When a surface Ta atom (bonded to 2 H and 10 Ta, and to Si of the adsorbate; 0.1 Å above the adsorbate-free surface's top heavy atom; one of 2 alike) beside reacted trisilylamine (split into H3NSi3 (on Ta) and 6 × H (on Ta)) on bare Ta(110) surface (at a coverage of 0.81/nm²) is calculated with RPBE ΔSCF on r2SCAN+rVV10 geometries (remark: its lab check passed, but had no case like this; other products may be lower), the Ta 4f7/2 binding energy (referenced to the Fermi level, calibrated to one measured line) is 21.92 eV and the Ta 4f7/2 BE shift from the substrate signal is 0.35 eV.